First-principles data

r2SCAN + Boltzmann transport with a constant mean free path gives Pd2LaAs2 [I4/mmm] (cell and coordinates from the r²SCAN meta-GGA) (remark: not checked against measurements) a transverse orbital magnetoresistance Δρ/ρ (averaged over three axes, with field times mean free path at 100 T nm) of 0.89 %, a transverse orbital magnetoresistance Δρ/ρ (averaged over three axes, with field times mean free path at 1000 T nm) of 22 %, a longitudinal orbital magnetoresistance Δρ/ρ (averaged over three axes, with field times mean free path at 100 T nm) of 0.53 % and a longitudinal orbital magnetoresistance Δρ/ρ (averaged over three axes, with field times mean free path at 1000 T nm) of 12 %.
PBEsol + Boltzmann transport with a constant mean free path predicts that AuScSi [P-6m2] (cell and coordinates from the r²SCAN meta-GGA) (remark: not checked against measurements) has a transverse orbital magnetoresistance Δρ/ρ (averaged over three axes, with field times mean free path at 100 T nm) of 1.1 %, a transverse orbital magnetoresistance Δρ/ρ (averaged over three axes, with field times mean free path at 1000 T nm) of 71 %, a longitudinal orbital magnetoresistance Δρ/ρ (averaged over three axes, with field times mean free path at 100 T nm) of 0.18 % and a longitudinal orbital magnetoresistance Δρ/ρ (averaged over three axes, with field times mean free path at 1000 T nm) of 4.4 %.
LAK + Boltzmann transport with a constant mean free path gives Mg2Au [Pnma] (r2SCAN structure, axes b < a < c) (remark: not checked against measurements) a transverse orbital magnetoresistance Δρ/ρ (averaged over three axes, with field times mean free path at 100 T nm) of 4.0 %, a transverse orbital magnetoresistance Δρ/ρ (averaged over three axes, with field times mean free path at 1000 T nm) of 66 %, a longitudinal orbital magnetoresistance Δρ/ρ (averaged over three axes, with field times mean free path at 100 T nm) of 2.3 % and a longitudinal orbital magnetoresistance Δρ/ρ (averaged over three axes, with field times mean free path at 1000 T nm) of 33 %.
LAK + Boltzmann transport with a constant mean free path gives C40 NbSi2 (cell and coordinates from the r²SCAN meta-GGA) (remark: not checked against measurements) a transverse orbital magnetoresistance Δρ/ρ (averaged over three axes, with field times mean free path at 100 T nm) of 0.59 %, a transverse orbital magnetoresistance Δρ/ρ (averaged over three axes, with field times mean free path at 1000 T nm) of 26 %, a longitudinal orbital magnetoresistance Δρ/ρ (averaged over three axes, with field times mean free path at 100 T nm) of 0.45 % and a longitudinal orbital magnetoresistance Δρ/ρ (averaged over three axes, with field times mean free path at 1000 T nm) of 18 %.
PBEsol + Boltzmann transport with a constant mean free path predicts that In11Ni6La5 [Cmmm] (geometry optimized at the r²SCAN level, axis convention c < a < b) (remark: not checked against measurements) has a transverse orbital magnetoresistance Δρ/ρ (averaged over three axes, with field times mean free path at 100 T nm) of 3.3 %, a transverse orbital magnetoresistance Δρ/ρ (averaged over three axes, with field times mean free path at 1000 T nm) of 75 %, a longitudinal orbital magnetoresistance Δρ/ρ (averaged over three axes, with field times mean free path at 100 T nm) of 1.3 % and a longitudinal orbital magnetoresistance Δρ/ρ (averaged over three axes, with field times mean free path at 1000 T nm) of 23 %.
HSE06 + Boltzmann transport with a constant mean free path predicts that Sn3NiBa [I4mm] (cell and coordinates from the r²SCAN meta-GGA) (remark: not checked against measurements) has a transverse orbital magnetoresistance Δρ/ρ (averaged over three axes, with field times mean free path at 100 T nm) of 2.3 %, a transverse orbital magnetoresistance Δρ/ρ (averaged over three axes, with field times mean free path at 1000 T nm) of 50 %, a longitudinal orbital magnetoresistance Δρ/ρ (averaged over three axes, with field times mean free path at 100 T nm) of 1.6 % and a longitudinal orbital magnetoresistance Δρ/ρ (averaged over three axes, with field times mean free path at 1000 T nm) of 23 %.
PBEsol + Boltzmann transport with a constant mean free path gives Au4Lu [I4/m] (cell and coordinates from the r²SCAN meta-GGA) (remark: not checked against measurements) a transverse orbital magnetoresistance Δρ/ρ (averaged over three axes, with field times mean free path at 100 T nm) of 1.1 %, a transverse orbital magnetoresistance Δρ/ρ (averaged over three axes, with field times mean free path at 1000 T nm) of 33 %, a longitudinal orbital magnetoresistance Δρ/ρ (averaged over three axes, with field times mean free path at 100 T nm) of 0.78 % and a longitudinal orbital magnetoresistance Δρ/ρ (averaged over three axes, with field times mean free path at 1000 T nm) of 20 %.
PBEsol + Boltzmann transport with a constant mean free path gives ReZrSi [P-62m] (cell and coordinates from the r²SCAN meta-GGA) (remark: not checked against measurements) a transverse orbital magnetoresistance Δρ/ρ (averaged over three axes, with field times mean free path at 100 T nm) of 1.6 %, a transverse orbital magnetoresistance Δρ/ρ (averaged over three axes, with field times mean free path at 1000 T nm) of 37 %, a longitudinal orbital magnetoresistance Δρ/ρ (averaged over three axes, with field times mean free path at 100 T nm) of 0.69 % and a longitudinal orbital magnetoresistance Δρ/ρ (averaged over three axes, with field times mean free path at 1000 T nm) of 9.4 %.
PBEsol + Boltzmann transport with a constant mean free path predicts that Pt3LiB [P-62m] (cell and coordinates from the r²SCAN meta-GGA) (remark: not checked against measurements) has a transverse orbital magnetoresistance Δρ/ρ (averaged over three axes, with field times mean free path at 100 T nm) of 2.5 %, a transverse orbital magnetoresistance Δρ/ρ (averaged over three axes, with field times mean free path at 1000 T nm) of 67 %, a longitudinal orbital magnetoresistance Δρ/ρ (averaged over three axes, with field times mean free path at 100 T nm) of 1.2 % and a longitudinal orbital magnetoresistance Δρ/ρ (averaged over three axes, with field times mean free path at 1000 T nm) of 27 %.
LAK + Boltzmann transport with a constant mean free path predicts that C11b PdZr2 (cell and coordinates from the r²SCAN meta-GGA) (remark: not checked against measurements) has a transverse orbital magnetoresistance Δρ/ρ (averaged over three axes, with field times mean free path at 100 T nm) of 0.61 %, a transverse orbital magnetoresistance Δρ/ρ (averaged over three axes, with field times mean free path at 1000 T nm) of 23 %, a longitudinal orbital magnetoresistance Δρ/ρ (averaged over three axes, with field times mean free path at 100 T nm) of 0.31 % and a longitudinal orbital magnetoresistance Δρ/ρ (averaged over three axes, with field times mean free path at 1000 T nm) of 12 %.
HSE06 + Boltzmann transport with a constant mean free path gives Lu3Ge4 [Cmcm] (r2SCAN structure, axes a < b < c) (remark: not checked against measurements) a transverse orbital magnetoresistance Δρ/ρ (averaged over three axes, with field times mean free path at 100 T nm) of 1.8 %, a transverse orbital magnetoresistance Δρ/ρ (averaged over three axes, with field times mean free path at 1000 T nm) of 40 %, a longitudinal orbital magnetoresistance Δρ/ρ (averaged over three axes, with field times mean free path at 100 T nm) of 0.75 % and a longitudinal orbital magnetoresistance Δρ/ρ (averaged over three axes, with field times mean free path at 1000 T nm) of 11 %.
r2SCAN + spin-orbit coupling + Boltzmann transport with a constant mean free path gives cherepanovite (RhAs) (relaxed using the r2SCAN functional, b the shortest axis and c the longest) (remark: not checked against measurements) a transverse orbital magnetoresistance Δρ/ρ (averaged over three axes, with field times mean free path at 100 T nm) of 2.1 %, a transverse orbital magnetoresistance Δρ/ρ (averaged over three axes, with field times mean free path at 1000 T nm) of 53 %, a longitudinal orbital magnetoresistance Δρ/ρ (averaged over three axes, with field times mean free path at 100 T nm) of 0.69 % and a longitudinal orbital magnetoresistance Δρ/ρ (averaged over three axes, with field times mean free path at 1000 T nm) of 16 %.